MACE-MPA-0 (machine-learned potential) gives the Ga4CuCo5 (110) surface (space group P4/mmm, no. 123) (thickness t = 6.0 Å) a surface formation energy of 1.54 J/m². PET-OMat-S (machine-learned potential) gives the (11-20) surface of UCu2As2 (space group P-3m1) (4.0 Å film) a surface formation energy of 0.91 J/m². PET-OMat-S (machine-learned potential) gives the AgRhMg6 (100) surface (space group I4/mmm, no. 139) (thickness t = 6.8 Å) a surface formation energy of 0.83 J/m². DFT-r2SCAN predicts that the Ga2Cu4Au5 (100) surface (space group C2/m, no. 12) (thickness t = 8.6 Å) (remark: doubtful: it includes the strain energy of another functional's geometry) has a surface formation energy of 1.16 J/m². TM gives the HgCd2SeTe2 (010) surface (space group Cmc2_1, no. 36) (thickness t = 11.7 Å) (remark: doubtful: it includes the strain energy of another functional's geometry) a surface formation energy of 0.22 J/m². DFT-r2SCAN gives the Mo3Ge2Si4 (101) surface (space group I4/mmm, no. 139) (thickness t = 9.6 Å) a surface formation energy of 2.40 J/m². DFT-PBEsol predicts that the (11-20) surface of Cd4HgSe5 (space group R3m) (4.3 Å film) has a surface formation energy of 0.26 J/m². HISS predicts that the (001) surface of MgCo4Ge6 (space group I-42m) (12.9 Å film) (remark: doubtful: it includes the strain energy of another functional's geometry) has a surface formation energy of 1.74 J/m². r2SCAN+rVV10 gives the Ni2Sr2As2N (010) surface (space group C2/m, no. 12) (thickness t = 7.9 Å) a surface formation energy of 1.18 J/m². MACE-MPA-0 (machine-learned potential) predicts that the manganese metal (10-10) surface (space group P6_3/mmc, no. 194) (thickness t = 8.5 Å) has a surface formation energy of 2.42 J/m². WC gives the (010) surface of Na3H2I (space group Immm) (9.4 Å film) (remark: doubtful: it includes the strain energy of another functional's geometry) a surface formation energy of 0.23 J/m². DFT-PBEsol gives the AuPt2Hf (110) surface (space group P4/mmm, no. 123) (thickness t = 7.3 Å) a surface formation energy of 1.53 J/m². r2SCAN+SOC gives the Pt8W (001) surface (space group I4/mmm, no. 139) (thickness t = 5.8 Å) (remark: doubtful: it includes the strain energy of another functional's geometry) a surface formation energy of 2.35 J/m². DFT-r2SCAN predicts that the Cr2NiS4 (001) surface (space group C2/m, no. 12) (thickness t = 5.1 Å) (remark: doubtful) has a surface formation energy of 1.50 J/m². DFT-r2SCAN gives the dilithium metasilicate (110) surface (space group Cmc2_1, no. 36) (thickness t = 14.0 Å) a surface formation energy of 1.09 J/m². DFT-PBEsol predicts that the Ru2Sc3Mg (110) surface (space group P4/mmm, no. 123) (thickness t = 6.8 Å) has a surface formation energy of 1.72 J/m². DFT-PBEsol predicts that the Cu2ErSi2 (100) surface (space group I4/mmm, no. 139) (thickness t = 3.9 Å) has a surface formation energy of 1.64 J/m². DFT-PBEsol predicts that the NbZrN (110) surface (space group P4/nmm, no. 129) (thickness t = 9.3 Å) has a surface formation energy of 1.97 J/m². r2SCAN+SOC gives the BiPd2Ca2 (010) surface (space group C2/c, no. 15) (thickness t = 8.5 Å) a surface formation energy of 0.75 J/m². DFT-r2SCAN predicts that the BiAgBa (11-20) surface (space group P-6m2, no. 187) (thickness t = 9.7 Å) has a surface formation energy of 0.64 J/m². SevenNet-0 (machine-learned potential) gives the MoWTa3 (010) surface (space group C2/m, no. 12) (thickness t = 6.8 Å) a surface formation energy of 2.79 J/m². SevenNet-0 (machine-learned potential) gives the (10-10) surface of MgZr6Bi2 (space group P-62m) (20.2 Å film) a surface formation energy of 1.01 J/m². r2SCAN+rVV10 predicts that the Ni2Pt2Fe (11-20) surface (space group R3m, no. 160) (thickness t = 9.3 Å) (remark: doubtful: it includes the strain energy of another functional's geometry) has a surface formation energy of 2.46 J/m². SOGGA predicts that the Ru3Ti5 (110) surface (space group P4/mmm, no. 123) (thickness t = 6.5 Å) (remark: doubtful: it includes the strain energy of another functional's geometry) has a surface formation energy of 2.61 J/m². r2SCAN+SOC gives the GaAuBa (001) surface (space group P2_13, no. 198) (thickness t = 13.8 Å) (remark: doubtful: it includes the strain energy of another functional's geometry) a surface formation energy of 0.78 J/m². DFT-PBEsol gives the (110) surface of MgTaRh2 (space group P4/mmm) (4.3 Å film) a surface formation energy of 1.94 J/m². DFT-PBEsol gives the MoW2Ge3Si3 (110) surface (space group I4mm, no. 107) (thickness t = 6.9 Å) a surface formation energy of 2.17 J/m². DFT-r2SCAN predicts that the PtTiSi2 (100) surface (space group Pmn2_1, no. 31) (thickness t = 8.0 Å) (remark: doubtful: the reference from which the result counts may be unsound) has a surface formation energy of 1.14 J/m². DFT-HSE06 gives the Zn4Rh2GeSi (11-20) surface (space group P-6m2, no. 187) (thickness t = 6.1 Å) (remark: doubtful: it includes the strain energy of another functional's geometry) a surface formation energy of 1.38 J/m². optB88-vdW predicts that the WTiN2 (11-20) surface (space group P3m1, no. 156) (thickness t = 7.6 Å) (remark: doubtful: it includes the strain energy of another functional's geometry) has a surface formation energy of 1.43 J/m². TM predicts that the (010) surface of ZrNbNiP (space group P21/m) (3.6 Å film) (remark: doubtful: it includes the strain energy of another functional's geometry) has a surface formation energy of 2.63 J/m². DFT-PBEsol gives the (010) surface of BaSn5Te6 (space group C2/m) (20.4 Å film) a surface formation energy of 0.39 J/m².